First-principles data

DFT (r2SCAN) run on ScTaB4 in P6/mmm finished: real dielectric function ε_1(633 nm) = 2.1, imaginary dielectric function ε_2(633 nm) = 23
DFT (r2SCAN) run on SrPt2Al2 in I4/mmm, #139 finished: real dielectric function ε_1(633 nm) = -16, imaginary dielectric function ε_2(633 nm) = 14
DFT (r2SCAN) run on Ca6Mg2N in Fm-3m, #225 finished: real dielectric function ε_1(633 nm) = -5.9, imaginary dielectric function ε_2(633 nm) = 7.4
DFT (r2SCAN) run on Sc2Rh2Ga3Ge in Cm, #8 finished: real dielectric function ε_1(633 nm) = -2.3, imaginary dielectric function ε_2(633 nm) = 16
DFT (r2SCAN) run on Sc3Cu2Zn4 in C2/m, #12 finished: real dielectric function ε_1(633 nm) = -7.7, imaginary dielectric function ε_2(633 nm) = 11
DFT (r2SCAN) run on Ca2Ni2Ge in C2/c, #15 finished: real dielectric function ε_1(633 nm) = -2.6, imaginary dielectric function ε_2(633 nm) = 15
DFT (r2SCAN) run on Sr2MgPt4In3 in P-4m2, #115 finished: real dielectric function ε_1(633 nm) = -10, imaginary dielectric function ε_2(633 nm) = 12
DFT (r2SCAN) run on Ca2NiGa3 in P63/mmc, #194 finished: real dielectric function ε_1(633 nm) = -5.7, imaginary dielectric function ε_2(633 nm) = 21
DFT (r2SCAN) run on VCoNiRh in Pmmm, #47 finished: real dielectric function ε_1(633 nm) = -4.1, imaginary dielectric function ε_2(633 nm) = 53
DFT (r2SCAN) run on Zr6CoAs2 in P-62m, #189 finished: real dielectric function ε_1(633 nm) = 1.1, imaginary dielectric function ε_2(633 nm) = 20
DFT (r2SCAN) run on WIrB4 in P-6m2 finished: real dielectric function ε_1(633 nm) = 8.2, imaginary dielectric function ε_2(633 nm) = 9.7
DFT (r2SCAN) run on Hf12InAl3 in P4/mmm, #123 finished: real dielectric function ε_1(633 nm) = 0.63, imaginary dielectric function ε_2(633 nm) = 30
r²SCAN+rVV10 run on PtAlSe4 in P2/m, #10 finished: real dielectric function ε_1(633 nm) = 7.5, imaginary dielectric function ε_2(633 nm) = 7.9
DFT (r2SCAN) run on ScNiZnIn in F-43m finished: real dielectric function ε_1(633 nm) = -1.4, imaginary dielectric function ε_2(633 nm) = 13
DFT (r2SCAN) run on MgGaF6 in Fm-3m, #225 finished: real dielectric function ε_1(633 nm) = 0.71, imaginary dielectric function ε_2(633 nm) = 0.09
DFT (r2SCAN) run on Ca2CuAg in P21/m, #11 finished: real dielectric function ε_1(633 nm) = -10, imaginary dielectric function ε_2(633 nm) = 12
DFT (r2SCAN) run on NbPt2Cu in I4/mmm, #139 finished: real dielectric function ε_1(633 nm) = 15, imaginary dielectric function ε_2(633 nm) = 20
DFT (r2SCAN) run on ZrVRu in Imma, #74 finished: real dielectric function ε_1(633 nm) = 2.1, imaginary dielectric function ε_2(633 nm) = 36
DFT (r2SCAN) run on Ti5Pt2C3 in R-3m, #166 finished: real dielectric function ε_1(633 nm) = 4.5, imaginary dielectric function ε_2(633 nm) = 22
DFT (r2SCAN) run on YHg3 in P63/mmc, #194 finished: real dielectric function ε_1(633 nm) = -13, imaginary dielectric function ε_2(633 nm) = 14
DFT (r2SCAN) run on Fe6CoSi in P4/mmm, #123 finished: real dielectric function ε_1(633 nm) = -1.7, imaginary dielectric function ε_2(633 nm) = 21
DFT (r2SCAN) run on Ta6Ru5Rh in C2/m, #12 finished: real dielectric function ε_1(633 nm) = 13, imaginary dielectric function ε_2(633 nm) = 30
DFT (r2SCAN) run on Nb3Se3S in P63/m, #176 finished: real dielectric function ε_1(633 nm) = 11, imaginary dielectric function ε_2(633 nm) = 14
DFT (r2SCAN) run on La2IrPtZn in P4/nmm, #129 finished: real dielectric function ε_1(633 nm) = 0.19, imaginary dielectric function ε_2(633 nm) = 23
DFT (r2SCAN) run on Sc2InGa2 in P4/mbm, #127 finished: real dielectric function ε_1(633 nm) = 2.0, imaginary dielectric function ε_2(633 nm) = 19
DFT (r2SCAN) run on Zr2VMn3 in P63/mmc, #194 finished: real dielectric function ε_1(633 nm) = 0.06, imaginary dielectric function ε_2(633 nm) = 25
DFT (r2SCAN) run on Ir2B3 in P63/mmc, #194 finished: real dielectric function ε_1(633 nm) = -0.41, imaginary dielectric function ε_2(633 nm) = 17
DFT (r2SCAN) run on Pd8ZnSi2 in C2/m, #12 finished: real dielectric function ε_1(633 nm) = -4.0, imaginary dielectric function ε_2(633 nm) = 17
DFT (r2SCAN) run on HfZr4O in C2/c, #15 finished: real dielectric function ε_1(633 nm) = 3.1, imaginary dielectric function ε_2(633 nm) = 25
DFT (r2SCAN) run on La3Ag2Sn4 in C2/m finished: real dielectric function ε_1(633 nm) = 6.3, imaginary dielectric function ε_2(633 nm) = 20
DFT (r2SCAN) run on Sr2PtGe3 in Pmm2 finished: real dielectric function ε_1(633 nm) = 3.7, imaginary dielectric function ε_2(633 nm) = 18
DFT (r2SCAN) run on HfZrO in P21/c, #14 finished: real dielectric function ε_1(633 nm) = 6.7, imaginary dielectric function ε_2(633 nm) = 16